| Formula | Symmetry | System | Functional | Remark | Result |
|---|---|---|---|---|---|
| BN | F-43m | vacancy of N next to interstitial H, charge +1, spin 1/2, about C3v symmetry, nucleus: N with 4 B at 1.54 to 1.56 Å, 2.21 Å from the atom with the most spin, mean of 3 alike | PBEsol on HSE06 geometries | the sign means little, as η is near 1 | ¹⁴N nuclear quadrupole coupling constant 0.21 MHz |
| alpha-GaN | - | H interstitial adjacent to substitutional As on the N site (H_{i}–As_{N}), charge 0, spin 1/2, about Cs symmetry, nucleus: N with 4 Ga at 1.94 to 1.95 Å, 4.82 Å from the atom with the most spin, mean of 2 alike | r2SCAN on HSE06 geometries | this charge is never the stable one | ¹⁴N nuclear quadrupole coupling constant -0.12 MHz; site spin magnetisation (Voronoi-cell integration) 0.006 electrons |
| wurtzite AlN | - | substitutional Tc on the Al site (Tc_{Al}), charge -2, spin 2, about Cs symmetry, nucleus: N with 3 Al at 1.81 to 1.82 Å and 1 Tc at 2.28 Å, 2.28 Å from the atom with the most spin, mean of 2 alike | r2SCAN on HSE06 geometries | - | ¹⁴N nuclear quadrupole coupling constant -0.52 MHz; site spin magnetisation (Voronoi-cell integration) 0.115 electrons |
| beta-Si3N4 | P63/m | Ag on Si's site, charge +1, spin 2, about Cs symmetry, nucleus: N with 2 Si at 1.69 to 1.71 Å and 1 Ag at 2.02 Å, 3.35 Å from the atom with the most spin, mean of 2 alike | r2SCAN on HSE06 geometries | the ground state is unsure | ¹⁴N nuclear quadrupole coupling constant 1.93 MHz; site spin magnetisation (Voronoi-cell integration) 0.494 electrons |
| Si2N2O | Cmc21 | C on N's site next to C on N's site, charge -1, spin 1/2, about C1 symmetry, nucleus: N with 3 Si at 1.71 to 1.75 Å, 5.53 Å from the atom with the most spin | r2SCAN on HSE06 geometries | - | ¹⁴N nuclear quadrupole coupling constant -2.14 MHz; site spin magnetisation (Voronoi-cell integration) 0.015 electrons |
| baddeleyite-type HfO2 | - | Li interstitial adjacent to substitutional N on the O site (Li_{i}–N_{O}), charge +1, spin 1/2, on the O site with 3 Hf at a mean 2.08 Å, about C1 symmetry, nucleus: N with 1 Li at 2.11 Å and 3 Hf at 2.14 to 2.22 Å, part of the defect and with the most spin | r2SCAN on HSE06 geometries | this charge is never the stable one | ¹⁴N nuclear quadrupole coupling constant 6.21 MHz; site spin magnetisation (Voronoi-cell integration) 0.825 electrons |
| β-Ga2O3 | C2/m | N on O's site next to S on O's site, charge 0, spin 1/2, on the O site with 3 Ga at a mean 1.91 Å and the O site with 3 Ga at a mean 1.87 Å, about C1 symmetry, nucleus: N with 3 Ga at 1.86 to 1.94 Å, part of the defect and with the most spin | r2SCAN on HSE06 geometries | this charge is never the stable one | ¹⁴N nuclear quadrupole coupling constant 3.91 MHz; site spin magnetisation (Voronoi-cell integration) 0.849 electrons |